{"formula": "gaseous Ge(OH)(acac)", "case": "name: (acetylacetonato)(hydroxo)germanium", "xc": "ωB97M-V without VV10//ωB97X-D3(BJ)", "remark": "not checked against measurements", "mean electronic polarisability at zero frequency [Å^3]": 15.8}
{"formula": "wurtzite AlN doped with 50% Y on the cation sites", "case": "zero pressure, one Al24Y24N48 SQS", "xc": "r2SCAN+rVV10", "remark": "this method missed its lab check", "piezoelectric coupling coefficient kt^2 [%]": 21.7}
{"formula": "a-MoO3 with 4.1 OH/nm² (Mo native oxide model)", "case": "reaction O-H* + RuO4 → O-RuO3(OH)*, surface cell area 1.46 nm²", "xc": "HSE06-D3(BJ)//r2SCAN+rVV10", "remark": "not checked against measurements; one patch of a glass that a learned potential made", "ΔEr for forming the adsorbed products from the non-interacting reactants [eV]": 0.56}
{"formula": "InGaZnO4 (IGZO)", "sg": "P2/m", "case": "H–vacancy defect pair (H_i–v_Zn), Ga and Zn ordered in rows, charge -1, atom: Ga with 5 O at 1.87 to 2.02 Å, 3.1 Å from the defect", "xc": "DFT (r2SCAN)", "ground-state partial charge on gallium from Bader analysis [e]": 1.93, "Ga Bader charge variation ΔQ with respect to the perfect lattice [e]": 0.00}